DFT results

HSE06 predicts that orthorhombic cesium yttrium magnesium selenide CsYMgSe3 [Cmcm, #63] has a calculated Eg (direct) of 3.39 eV and a calculated band gap with SOC of 3.19 eV.